Computed values

Task: estimate the r²SCAN result for tetragonal CoGa2Te4 [I-4, #82].
Answer: total magnetic moment per atom 0.00 μ_B/atom

Q: What does r²SCAN give for tetragonal SnWO4 [I4_1/amd, #141]?
A: The density is 6.12 g cm⁻³, the ΔE vs. competing phases is 129 meV atom⁻¹ and the E_coh is 5.66 eV atom⁻¹.

Task: estimate the PBE+U result for monoclinic Ba2Co2O5 [C2/c, #15].
Answer: formation energy per atom -2.01 eV atom⁻¹

Task: estimate the a learned potential, on a structure that the potential relaxed and DFT didn't result for monoclinic Ca3ScPd12Ge2 [P2_1/m, #11].
Answer: MLIP-relaxed volume (no DFT relaxation) 17.25 A^3/atom, energy of formation ΔEf from a machine-learned interatomic potential at the geometry optimized with that potential rather than DFT -0.707 eV atom⁻¹ and energy relative to competing phases from a machine-learning potential, on a geometry optimized with the potential but not with DFT 40 meV atom⁻¹

Task: estimate the r2SCAN+U result for SrCoGe2O6 [C2/c].
Answer: total magnetic moment per atom 0.00 μ_B/atom

Q: What does PBEsol+DMFT at 600 K, paramagnetic give for tetragonal CrTiSbO6 [P4_2nm, #102]?
A: The largest DMFT instantaneous on-site magnetic moment (z component) is 3.08 μB, the max. long-lived local moment mz (DMFT, PM phase) is 2.9 μB and the PM-phase electronic gap within DMFT is 2.0 eV.

Task: estimate the GGA-PBE result for BaGe2P2 [P42mc].
Answer: total magnetic moment per atom 0.00 μ_B/atom

Task: estimate the r²SCAN result for tetragonal Cs5Zr2I2F11 [I4/mmm, #139].
Answer: total magnetic moment per atom 0.00 μ_B/atom

Task: estimate the r2SCAN+U result for CuMnF4 [I41md].
Answer: formation energy per atom -2.38 eV atom⁻¹

Task: estimate the r²SCAN result for hexagonal Sr3Sn5 [P-62m, #189].
Answer: density 5.43 g cm⁻³, ΔE vs. competing phases 30 meV atom⁻¹, E_coh 3.32 eV atom⁻¹ and density of states at the Fermi energy 0.40 per eV per atom

Q: What does r2SCAN+rVV10 give for monoclinic PbTaO4 [C2/c, #15]?
A: The calculated lowest direct bandgap is 2.20 eV.

Task: estimate the r²SCAN result for hexagonal NbReB [P-62m, #189].
Answer: cell volume per atom 12.5 A^3/atom